clean molybdenum (110) surface, reaction MoOCl4 → MoCl4* + O* at a full inhibitor layer of butanethiol (bound by BuSH → C4H9S* + ½ H2; 5.9 per nm²), cell footprint 1.54 nm², gas pressure set to 10 Pa / transition-state theory on r2SCAN+rVV10 (remark: not checked against measurements; each molecule is taken to wait as the bound ion; from a constrained structure, not a true saddle; the inhibitors move aside, over an unknown barrier; the top may be a constrained point on the way into the layer; with estimated vibrations) / log10 of the reverse rate constant in s⁻¹ (400 °C): 3.6
(-111) facet of monoclinic HfO2 bearing 2.3 terminal and 2.3 bridging hydroxyl (OH) groups per square nanometer, reaction O-H* + SiMe3(NMe2) → O-SiMe3* + HNMe2 (SiMe3(NMe2) = (dimethylamino)trimethylsilane), cell footprint 1.31 nm², gas pressure set to 10 Pa / transition-state theory on rev-vdW-DF2//r2SCAN+rVV10 (remark: this method missed its lab check on sticking probabilities; the reference surface relaxed to a lower form) / log10 of the reverse rate constant in s⁻¹ (250 °C): -0.6 / log10 of the reaction probability per collision (250 °C): -6.9
a-Al2O3 (F coverage: 7.2 nm⁻²), reaction MoF6 → MoF5* + F*, cell footprint 1.11 nm², gas pressure set to 10 Pa / transition-state theory on rev-vdW-DF2//r2SCAN+rVV10 (remark: this method missed its lab check on sticking probabilities; a lower, reacted state exists; one patch of a glass that a learned potential made; the slab has a lower form) / log10 of the reverse rate constant in s⁻¹ (250 °C): 11.1
clean ruthenium (0001) surface, reaction CH3S* → CH3* + S* at a full inhibitor layer of methanethiol (bound by MeSH → CH3S* + ½ H2; 6.3 per nm²), supercell area of 1.57 nm² / transition-state theory on rev-vdW-DF2//r2SCAN+rVV10 (remark: r2SCAN+rVV10 missed its lab check on layers' densities and losses; the products may lie far above their lowest places) / log10 of the reverse rate constant in s⁻¹ (250 °C): 7.0
native cobalt oxide, modelled as wurtzite CoO(0001) with 5.7 bridging OH/nm², reaction MoCl5 → MoCl4* + Cl* at a full inhibitor layer of acetic acid (bound by AcOH + OH* → C2H3O2* + H2O; 5.7 per nm²), less one molecule per cell,, cell footprint 1.40 nm², gas pressure set to 10 Pa / transition-state theory on optB88-vdW//r2SCAN+rVV10 (remark: not checked against measurements; from a constrained structure, not a true saddle; in the adsorbed product the ligand only bridges to the surface; its electronic state is in doubt; other bonds change too; the rate leaves out the wait in a deeper state, so may be far too fast; the top may be a constrained point on the way into the layer; this method nearly closes the oxide's gap; with estimated vibrations) / log10 of the reverse rate constant in s⁻¹ (400 °C): -2.2
amorphous WO3 with 4.1 OH/nm² (model of the native oxide on W), reaction O-H* + MoCl5 → O-MoCl4* + HCl at a full inhibitor layer of (dimethylamino)trimethylsilane (bound by SiMe3(NMe2) + H* → SiC3H9* + C2H7N; 2.7 per nm²), less one molecule per cell,, cell footprint 1.46 nm², gas pressure set to 10 Pa / transition-state theory on HSE06-D3(BJ)//r2SCAN+rVV10 (remark: not checked against measurements; a product has no bond to the surface, and might desorb; a surface atom is drawn up, over an unknown barrier; from a constrained structure, not a true saddle; its electronic state is in doubt; may be too low, as electrons probably enter the slab's coarsely sampled conduction band; one patch of a glass that a learned potential made; with estimated vibrations) / log10 of the reverse rate constant in s⁻¹ (400 °C): 3.5
bare W(110), reaction Ru(C6H6)(chd) → C12H13Ru* + H* (by C-H scission; Ru(C6H6)(chd) = (benzene)(1,3-cyclohexadiene)ruthenium), 1.13 nm² cell, gas at 10 Pa / transition-state theory on optB88-vdW//r2SCAN+rVV10 (remark: r2SCAN+rVV10 missed its lab check on sticking probabilities) / log10 of the reverse rate constant in s⁻¹ (250 °C): -3.6 / log10 of the reaction probability per collision (250 °C): 0.0
amorphous SiO2 with 4.1 OH per nm², reaction O-H* + Hf(NEtMe)4 → O-Hf(NEtMe)3* + HNEtMe (Hf(NEtMe)4 = tetrakis(ethylmethylamido)hafnium) at a full inhibitor layer of acetic acid (bound by AcOH + OH* → C2H3O2* + H2O; 3.4 per nm²), less one molecule per cell,, 1.45 nm² cell, gas at 10 Pa / transition-state theory on optB88-vdW//r2SCAN+rVV10 (remark: not checked against measurements; from a constrained structure, not a true saddle; one patch of a glass that a learned potential made; the slab has a lower form; with estimated vibrations) / log10 of the reverse rate constant in s⁻¹ (250 °C): -1.0 / log10 of the reaction probability per collision (250 °C): -1.0